## silanol-terminated SiO2(101) in the α-cristobalite structure, αOH = 4.9 OH/nm² (single silanols only), reaction O-H* + SiMe3(OMe) + NH3 → O-SiMe3* + MeOH + NH3 (first ligand exchange), surface cell area 1.63 nm²
ωB97M-V//r2SCAN+rVV10 results
remark: r2SCAN+rVV10 missed its lab check on barriers; a higher saddle may lie on the way; a lower path may exist; the saddle covers only a later part of the step; the saddle covers only part of the step
reverse barrier from the adsorbed products: 1.25 eV